With r²SCAN, we obtain for Al8 Y1 Zr3 (R3m) (remark: the magnetic order is undecided) a net magnetization of 0.04 μ_B/atom.

Calculations on TiNb2C2 (R-3m) with r²SCAN yield a net magnetization of 0.00 μ_B/atom.

Calculations on ScInTe3 (Pnma) with r2SCAN+rVV10 yield a net magnetization of 0.00 μ_B/atom.

With r2SCAN+rVV10, we obtain for Sb1 Sc6 Se4 (Cmcm) a net magnetization of 0.04 μ_B/atom.

With r²SCAN, we obtain for Pt2 Ti1 (I4/mmm) a net magnetization of 0.00 μ_B/atom.

With r²SCAN, we obtain for Ga1 Mg2 Pt2 (C2/c) a net magnetization of 0.00 μ_B/atom.

Calculations on C1 Cr1 Li2 O7 P1 (P21) with r2SCAN+U yield a net magnetization of 0.00 μ_B/atom.

With r²SCAN, we obtain for SrAl4O7 (Pnma) a net magnetization of 0.00 μ_B/atom.

With r²SCAN, we obtain for La1 S2 Tl1 (R-3m) a net magnetization of 0.00 μ_B/atom.

With r²SCAN, we obtain for AuTl8 (I4/mmm) a net magnetization of 0.00 μ_B/atom.

With r²SCAN, we obtain for Ba3 Mo1 O6 (R-3) a net magnetization of 0.00 μ_B/atom.

With r²SCAN, we obtain for Cu3Be (P4/mmm) a net magnetization of 0.00 μ_B/atom.

With r²SCAN, we obtain for rocksalt InP (Fm-3m) a net magnetization of 0.00 μ_B/atom.

Calculations on Bi4 S2 Se1 (R-3m) with rev-vdW-DF2 yield a net magnetization of 0.00 μ_B/atom.

With r²SCAN, we obtain for In3 Na2 Zn1 (Cm) a net magnetization of 0.00 μ_B/atom.

With r2SCANh, we obtain for Ag1 B1 O4 Zn2 (I-42m) a net magnetization of 0.00 μ_B/atom.

Calculations on Cr1 Nb1 Si1 (P-62m) with r²SCAN yield a net magnetization of 0.73 μ_B/atom.

With r²SCAN, we obtain for La3Ni2In7 (Cmmm) a net magnetization of 0.00 μ_B/atom.

Calculations on baddeleyite-type TaON with r²SCAN yield a net magnetization of 0.00 μ_B/atom.

Calculations on Se1 Si2 (Ama2) with r²SCAN yield a net magnetization of 0.00 μ_B/atom.

With r2SCAN+rVV10, we obtain for Cu1 In5 S4 Se4 (P-42m) a net magnetization of 0.00 μ_B/atom.

Calculations on Co1 Ni1 O3 (R-3) with r²SCAN yield a net magnetization of 0.20 μ_B/atom.

With r2SCAN+rVV10, we obtain for Ba2 Cl1 In1 O3 (P4/nmm) a net magnetization of 0.00 μ_B/atom.

With r²SCAN, we obtain for As4 Hg1 Mg1 Sn2 (I-4) a net magnetization of 0.00 μ_B/atom.

Calculations on Cs1 O6 Te2 (R-3m) with HSE06 yield a net magnetization of 0.00 μ_B/atom.

With r²SCAN, we obtain for Pu2 Si3 (Cmcm) a net magnetization of 0.00 μ_B/atom.

With r²SCAN, we obtain for Mo1 Ta3 (Immm) a net magnetization of 0.00 μ_B/atom.

Calculations on ordered HgTe0.8S0.2 (P3m1) with r2SCAN+rVV10 yield a net magnetization of 0.00 μ_B/atom.

With r²SCAN, we obtain for Mn1 O6 Tl3 (R-3) a net magnetization of 0.08 μ_B/atom.

With vdW-DF-cx, we obtain for Zr3Te2 (I4/mmm) a net magnetization of 0.00 μ_B/atom.

With r2SCAN+rVV10, we obtain for F3 Ge1 Tl1 (P1) a net magnetization of 0.00 μ_B/atom.

Calculations on Rb3BiO3 (P213) with HSE06 yield a net magnetization of 0.00 μ_B/atom.